Calculated properties

[GGA-PBEsol] Au2SiSb5Se6 (P1), middle pair: shortest distance between the two Si atoms = 4.038 Å
[GGA-PBEsol] CHf2N2V (P3m1): volume = 11 Å³ per atom
[vdW-DF2] calcium palladium indium germanide (Ca3Pd2In3Ge) (P31m), neutral Ca interstitial, periodic cell with 27 atoms: density of states within about 0.4 eV of the Fermi level = 0.441 states/eV per atom
[HLE17] F2Rb6STe (Fm-3m): calculated band gap = 2.9 eV
[GGA-PBEsol] magnesium cyanamide (P6_3/mmc): formation energy = -0.7 eV per atom; vs lab value: MgCN2 (R-3m): formation enthalpy = -60.3 kcal/mol (298 K)
[SCAN+rVV10] Cs2ZrBr5I (I4mm), Ba substituting for Cs, 1 in 8 (remark: doubtful: it includes the strain energy of another functional's geometry): substitution energy = -0.4 eV
[MS-B86bl] strontium tin phosphide (Sr4SnP) (P4/mmm), (101)-oriented surface, slab thickness = 17.4 Å (remark: doubtful: it includes the strain energy of another functional's geometry): surface energy = 0.4 J/m²
[SCAN] C3GaGeNSi2 (Pm): electron effective mass = 0.45 electron masses